First-principles data

Within r2SCAN meta-GGA, the deformation-type intrinsic stacking fault (I2) on (0001) in a random hcp Ti0.833Al0.167 alloy (no segregation) (remark: this method missed its lab check; a lower, probably false magnetic state was set aside; this method probably overstates the magnetism) is found to have a stacking fault energy of 144 mJ/m².
The (111) coherent twin boundary in Si (elemental silicon) (Fd-3m) was studied in r2SCAN with an RPA correction (remark: not checked against measurements), where its fault energy per unit area equals 25.7 mJ/m².
Within HSE06 on r2SCAN geometries, the (111) coherent twin boundary in BAs (boron monoarsenide) (F-43m) (rotation twin, n = 10×10²⁰ cm⁻³) (remark: not checked against measurements; the cell has little or no gap) is found to have a fault energy per unit area of 29.8 mJ/m².
Within r2SCAN meta-GGA, the I_1 stacking fault on (0001) in Ru (ruthenium metal) (P63/mmc) (remark: not checked against measurements) is found to have a fault energy per unit area of 353 mJ/m² and an unrelaxed fault energy of 404 mJ/m².